Calculated properties

1. free-standing (-111) slab of monoclinic (P21/c) ZrO2 with 6 cation layers, bare, doped with 1 La for Zr and 1 interstitial H per 44 Å² cell, dopants in the middle layers: r2SCAN+rVV10 (remark: not checked against measurements) layer-resolved mean bond-vector change on doping, cation layer 1 from either surface, face-averaged 0.03 Å, layer-resolved mean bond-vector change on doping, cation layer 2 from either surface, face-averaged 0.05 Å, layer-resolved mean bond-vector change on doping, cation layer 3 from either surface, face-averaged 0.20 Å